Computed values

| compound | case | method | minimum Ru–Al bond length [Å] | Ru-Al bond length (max) [Å] | minimum Ru–Ru bond length [Å] | largest bond length d(Ru–Ru) [Å] | r(Ru_surf–N_ads) [Å] |
|---|---|---|---|---|---|---|---|
| bare RuAl (110) substrate | surface Ru atom (bonded to 6 Al and 4 Ru, and to N of the adsorbate; 0.2 Å above the adsorbate-free surface's top heavy atom) beside intact adsorbed tBuNH2, coverage 1.00 per nm² | r2SCAN+rVV10 | 2.58 | 2.68 | 2.97 | 3.08 | 2.26 |